Computed values

Calculations on vapor-phase SiF₂ insertion into a bond of Al(CH₃)₂Cl producing Al(SiClF₂)(CH₃)₂ with ωB97X-D3(BJ) yield a Hirshfeld charge on the Al in the product of 0.53 e and a Hirshfeld charge on the Si in the product of 0.33 e.
With ωB97X-D3(BJ), we obtain for the gas-phase reaction Al(CH3)3 + cyclo[CH2SiH2CH2SiH2] → Al(CH2SiH2CH2SiH2CH3)(CH3)2 (second reactant: a molecular model of a carbosilane ring of two Si; surface modeled: a low-k organosilicate) (remark: the new group bends back onto the metal, which a surface may not allow) a Hirshfeld charge on the Al in the product of 0.48 e and a Hirshfeld charge on the Si at the reaction site in the product of 0.38 e.